formula  case  functional  remark  result
amorphous In-Ga-Zn oxide (In:Ga:Zn = 2:1:3)  O atom (neighbours Zn at 1.83 Å (which has 3 O), Zn at 1.96 Å (4 O), Zn at 2.02 Å (4 O), In at 2.40 Å (6 O); 2.82 Å from the defect) at an O vacancy (charge +2; the missing O was bonded to 1 Ga and 3 Zn; nearest metals Zn at 2.2 Å, Ga at 2.2 Å, Zn at 2.2 Å, Zn at 2.6 Å and Ga at 3.2 Å), 1 eV broadening, energy scale calibrated to ZnO's measured peak  r2SCAN with a full core hole  not checked against measurements; a learned potential made the glass; includes a lasting rearrangement of the glass  O K-edge absorption cross section at the 1st of 5 peaks 0.95 Mb; maximum cross-section σ_max of O K-edge absorption peak 2 of 5 0.87 Mb; O K-edge XANES intensity at the top of peak 3 of 5 (as a cross section) 0.53 Mb; cross section at the 4th of 5 maxima in the O K-edge XANES 0.39 Mb; cross section at the 5th of 5 maxima in the O K-edge XANES 0.45 Mb
low-density amorphous structure of InGaZnO4 at 5.24 grams per cubic centimetre  O atom (neighbours Ga at 1.81 Å (which has 4 O), Ga at 1.86 Å (4 O), Zn at 2.00 Å (4 O)), no defects, quench #8, broadening = 1 eV, energy calibrated to expt. ZnO peak  r2SCAN with a full core hole  not checked against measurements; a learned potential made the glass  O K-edge absorption cross section at the 1st of 2 peaks 1.13 Mb; maximum cross-section σ_max of O K-edge absorption peak 2 of 2 0.84 Mb
In-Ga-O in the amorphous phase (In:Ga at. ratio 1:5)  O atom (neighbours Ga at 1.90 Å (which has 4 O), Ga at 1.98 Å (4 O), Ga at 2.01 Å (4 O); 1.87 Å from the defect) at an O vacancy (charge +2; the missing O was bonded to 3 Ga; nearest metals Ga at 1.8 Å, Ga at 1.9 Å, Ga at 3.3 Å, Ga at 3.5 Å and Ga at 3.6 Å), spectral broadening 1 eV, measured ZnO peak used as the energy calibration standard  LAK with a full core hole on r2SCAN geometries  not checked against measurements; a learned potential made the glass; includes a lasting rearrangement of the glass  O K-edge absorption cross section at the 1st of 5 peaks 2.10 Mb; maximum cross-section σ_max of O K-edge absorption peak 2 of 5 0.57 Mb; O K-edge XANES intensity at the top of peak 3 of 5 (as a cross section) 0.55 Mb; cross section at the 4th of 5 maxima in the O K-edge XANES 0.50 Mb; cross section at the 5th of 5 maxima in the O K-edge XANES 0.48 Mb
amorphous oxide with a metal composition of In:Ga:Zn = 1:1:2  O atom (neighbours Ga at 1.89 Å (which has 5 O), Zn at 2.05 Å (4 O), Zn at 2.15 Å (4 O), In at 2.16 Å (5 O)), no defects, quench #5, broadening = 1 eV, energy calibrated to expt. ZnO peak  LAK with a full core hole on r2SCAN geometries  not checked against measurements; a learned potential made the glass  O K-edge absorption cross section at the 1st of 2 peaks 1.16 Mb; maximum cross-section σ_max of O K-edge absorption peak 2 of 2 0.62 Mb
amorphous In-Ga-Zn oxide (In:Ga:Zn = 3:2:1)  O atom (neighbours Ga at 1.85 Å (which has 4 O), Zn at 1.92 Å (5 O), In at 2.39 Å (5 O), In at 2.43 Å (6 O)), defect-free, quenched sample 8, 1 eV broadening, energy scale calibrated to ZnO's measured peak  LAK with a full core hole on r2SCAN geometries  not checked against measurements; a learned potential made the glass  O K-edge absorption cross section at the 1st of 3 peaks 0.82 Mb; maximum cross-section σ_max of O K-edge absorption peak 2 of 3 0.79 Mb; O K-edge XANES intensity at the top of peak 3 of 3 (as a cross section) 0.77 Mb
amorphous oxide with a metal composition of In:Ga:Zn = 5:1:3  O atom (neighbours Ga at 2.00 Å (which has 6 O), In at 2.14 Å (6 O), In at 2.19 Å (6 O), In at 2.25 Å (5 O)), no defects, quench #6, broadening = 1 eV, energy calibrated to expt. ZnO peak  r2SCAN with a full core hole  not checked against measurements; a learned potential made the glass  O K-edge absorption cross section at the 1st of 3 peaks 0.99 Mb; maximum cross-section σ_max of O K-edge absorption peak 2 of 3 0.69 Mb; O K-edge XANES intensity at the top of peak 3 of 3 (as a cross section) 0.84 Mb
Ga-Zn-O in the amorphous phase (Ga:Zn at. ratio 1:1)  O atom (neighbours Ga at 1.99 Å (which has 5 O), Zn at 2.00 Å (6 O), Zn at 2.04 Å (4 O), Ga at 2.05 Å (5 O)), no defects, quench #4, broadening = 1 eV, energy calibrated to expt. ZnO peak  r2SCAN with half a core hole  not checked against measurements; a learned potential made the glass  O K-edge absorption cross section at the 1st of 2 peaks 0.98 Mb; maximum cross-section σ_max of O K-edge absorption peak 2 of 2 1.26 Mb
amorphous oxide with a metal composition of In:Ga:Zn = 2:1:2  O atom (neighbours Zn at 1.91 Å (which has 4 O), Ga at 1.94 Å (5 O), Ga at 1.97 Å (5 O), Zn at 2.25 Å (5 O)), no defects, quench #6, broadening = 1 eV, energy calibrated to expt. ZnO peak  r2SCAN with a full core hole  not checked against measurements; a learned potential made the glass  O K-edge absorption cross section at the 1st of 2 peaks 1.19 Mb; maximum cross-section σ_max of O K-edge absorption peak 2 of 2 0.89 Mb
In-Zn-O in the amorphous phase (In:Zn at. ratio 1:3)  O atom (of a hydroxyl; neighbours Zn at 1.99 Å (which has 4 O), Zn at 1.99 Å (4 O), Zn at 1.99 Å (4 O); H at 1.033 Å; 1.03 Å from the defect) at interstitial H (charge +1; as a hydroxyl; nearest metals Zn at 2.4 Å, Zn at 2.4 Å, Zn at 2.5 Å, Zn at 2.5 Å and In at 3.0 Å), spectral broadening 1 eV, measured ZnO peak used as the energy calibration standard  LAK with a full core hole on r2SCAN geometries  not checked against measurements; a learned potential made the glass; includes a lasting rearrangement of the glass  O K-edge absorption cross section at the 1st of 2 peaks 0.83 Mb; maximum cross-section σ_max of O K-edge absorption peak 2 of 2 1.69 Mb
amorphous In2O3  O atom (neighbours In at 2.13 Å (which has 5 O), In at 2.13 Å (5 O), In at 2.26 Å (6 O), In at 2.27 Å (6 O)), defect-free, quenched sample 5, 1 eV broadening, energy scale calibrated to ZnO's measured peak  r2SCAN with a full core hole  not checked against measurements; a learned potential made the glass  O K-edge absorption cross section at the 1st of 3 peaks 1.31 Mb; maximum cross-section σ_max of O K-edge absorption peak 2 of 3 0.69 Mb; O K-edge XANES intensity at the top of peak 3 of 3 (as a cross section) 0.73 Mb
amorphous In-Zn oxide (In:Zn = 1:5)  O atom (neighbours Zn at 1.91 Å (which has 4 O), Zn at 1.99 Å (5 O), In at 2.16 Å (6 O), In at 2.28 Å (5 O)), defect-free, quenched sample 5, 1 eV broadening, energy scale calibrated to ZnO's measured peak  r2SCAN with a full core hole  not checked against measurements; a learned potential made the glass  O K-edge absorption cross section at the 1st of 3 peaks 1.04 Mb; maximum cross-section σ_max of O K-edge absorption peak 2 of 3 0.65 Mb; O K-edge XANES intensity at the top of peak 3 of 3 (as a cross section) 0.49 Mb
In-Zn-O in the amorphous phase (In:Zn at. ratio 5:1)  O atom (neighbours Zn at 2.05 Å (which has 5 O), In at 2.12 Å (6 O), In at 2.20 Å (6 O), In at 2.28 Å (6 O)), no defects, quench #1, broadening = 1 eV, energy calibrated to expt. ZnO peak  LAK with a full core hole on r2SCAN geometries  not checked against measurements; a learned potential made the glass  O K-edge absorption cross section at the 1st of 3 peaks 0.91 Mb; maximum cross-section σ_max of O K-edge absorption peak 2 of 3 0.87 Mb; O K-edge XANES intensity at the top of peak 3 of 3 (as a cross section) 0.75 Mb
amorphous oxide with a metal composition of In:Ga:Zn = 1:1:4  mean spectrum of 8 random O atoms, no defects, quench #6, broadening = 1 eV, energy calibrated to expt. ZnO peak  r2SCAN with half a core hole  not checked against measurements; a learned potential made the glass  absorption cross-section at the only O K-edge peak 1.04 Mb
amorphous oxide with a metal composition of In:Ga:Zn = 2:1:1  O atom (neighbours Ga at 1.85 Å (which has 4 O), Zn at 1.91 Å (4 O), In at 2.23 Å (5 O), In at 2.24 Å (6 O); 3.13 Å from the defect) at an O vacancy (charge +2; the missing O was bonded to 1 In and 2 Ga; nearest metals Ga at 1.7 Å, Ga at 2.2 Å, In at 2.3 Å, Zn at 3.1 Å and In at 3.3 Å), spectral broadening 1 eV, measured ZnO peak used as the energy calibration standard  r2SCAN with a full core hole  not checked against measurements; a learned potential made the glass; includes a lasting rearrangement of the glass  O K-edge absorption cross section at the 1st of 5 peaks 0.87 Mb; maximum cross-section σ_max of O K-edge absorption peak 2 of 5 0.99 Mb; O K-edge XANES intensity at the top of peak 3 of 5 (as a cross section) 0.90 Mb; cross section at the 4th of 5 maxima in the O K-edge XANES 0.57 Mb; cross section at the 5th of 5 maxima in the O K-edge XANES 0.37 Mb
Ga-Zn-O in the amorphous phase (Ga:Zn at. ratio 2:1)  O atom (neighbours Ga at 1.88 Å (which has 5 O), Zn at 1.98 Å (6 O), Ga at 1.99 Å (5 O), Zn at 2.13 Å (5 O)), no defects, quench #3, broadening = 1 eV, energy calibrated to expt. ZnO peak  LAK with a full core hole on r2SCAN geometries  not checked against measurements; a learned potential made the glass  O K-edge absorption cross section at the 1st of 3 peaks 1.08 Mb; maximum cross-section σ_max of O K-edge absorption peak 2 of 3 0.99 Mb; O K-edge XANES intensity at the top of peak 3 of 3 (as a cross section) 0.31 Mb
Ga-Zn-O in the amorphous phase (Ga:Zn at. ratio 5:1)  O atom (neighbours Ga at 1.88 Å (which has 4 O), Ga at 1.88 Å (5 O), Ga at 2.05 Å (6 O)), defect-free, quenched sample 2, rearranged to a lower-energy structure, broadened by 1 eV, energy axis aligned to the experimental ZnO peak  LAK with a full core hole on r2SCAN geometries  not checked against measurements; a learned potential made the glass  O K-edge absorption cross section at the 1st of 3 peaks 1.15 Mb; maximum cross-section σ_max of O K-edge absorption peak 2 of 3 0.88 Mb; O K-edge XANES intensity at the top of peak 3 of 3 (as a cross section) 0.34 Mb